Ge5PbSi3Sn (No. 1) by r²SCAN => formation enthalpy 0.1 eV atom⁻¹
PbSb2O6 (P-31m), (11-20) surface, 5.4 Å film by WC => electron affinity χ 4.3 eV
GaP (gallium phosphide), (1 1 0)-oriented surface, 13.5 Å thick by PET-OMAD-S (machine-learned potential) => surface formation energy 0.9 J/m² [experiment: surface energy 1.9 J/m² (zinc-blende, (110) face)]
MgSiP2 (magnesium silicon phosphide) (No. 166), (10-10)-oriented surface, 7.1 Å thick by PBE => surface formation energy 0.8 J/m²
Cl6Cs4Pb (No. 167) by PET-MAD-S 1.6+D3(BJ) (machine-learned potential) => formation enthalpy -2.1 eV atom⁻¹
beta-bismuth monoiodide (No. 12), Se_I (site 2 of 2), 1 out of 12 by HSE06 (remark: doubtful) => total spin magnetic moment of the cell 1 μB
HfSSe (No. 164) by PBE+D3(BJ) => computed minimum direct band gap 1.522 eV
CdHg2Te3 (No. 5), Bi_Te (2-fold site), with 8.33% bismuth by PBEsol => unit-cell edge length a 7.740 Å, lattice parameter b 4.546 Å, lattice parameter c 10.21 Å, average of the 2 shortest interatomic distances from the doping site 2.799 Å, change in average atomic volume 0.067 %
NiP4Si3 (No. 121), P_i⁰, 32-atom supercell, elemental reference states by PBEsol => defect formation energy 2.5 eV
ordered Mg0.2Cd0.8Te (No. 44) by PBE => unit-cell edge length a 4.676 Å, lattice parameter b 23.34 Å, lattice parameter c 6.597 Å, density ρ 5.128 g cm⁻³, mean nearest-neighbour distance 2.849 Å, smallest interatomic separation 2.821 Å
Sb2S3 (antimony trisulfide) (No. 12), 2D slab, 1 monolayer by SevenNet-0+D3(BJ) (machine-learned potential) => cleavage energy E_cl 0.4 J/m²
ordered Si0.5Sn0.5 (No. 166) by PBEsol => unit-cell edge length a 4.174 Å, lattice parameter c 21.22 Å
GaAs (gallium arsenide), (1 1 0)-oriented surface, 22.0 Å thick by HSE06 => computed electronic band gap 1.5 eV [experiment: bulk GaAs (F-43m): band gap 1.42 eV (300 K, bulk)]
ordered ZnS0.5Se0.5 (No. 186), (10-10)-oriented surface, 10.3 Å thick by HSEsol => electron affinity χ 3.9 eV
ordered W0.5Mo0.5Te2 (No. 11), V_W⁰, periodic cell with 24 atoms by PBE+D3(BJ) => electronic density of states near the Fermi level (within about 0.4 eV) 0.486 states/eV per atom
Hf2O8TiW (No. 21) by MACE-MPA-0 (machine-learned potential) => Hill-averaged shear modulus G_H 44.24 GPa, isotropic Young's modulus in the Voigt–Reuss–Hill (VRH) scheme 121.2 GPa, highest Γ-point phonon frequency of the simulation cell 728.2 1/cm, energy of mixing ΔE_mix (reference states: WTi3O8 and WHf3O8, both in space group C222) -1.606 meV atom⁻¹, Poisson's ratio (Voigt–Reuss–Hill average) 0.370, longitudinal acoustic velocity (polycrystalline average) 5.412 km/s